First-principles data

Q: What does r2SCAN on HSE06 geometries give for a pair made of a substitutional Ca impurity at the Hf site and a substitutional C impurity at the O site (Ca_Hf–C_O) in monoclinic HfO2 (charge -1, spin 1/2, on the O site with 3 Hf at a mean 2.08 Å, about C1 symmetry, nucleus: Ca with 6 O at 2.20 to 2.41 Å, part of the defect, 2.93 Å from the atom with the most spin) (remark: the isotropic part lacks core polarization)?
A: The isotropic ⁴³Ca hyperfine coupling a is 1.02 MHz and the anisotropic ⁴³Ca hyperfine constant b (A∥ = a + 2b) is -0.06 MHz.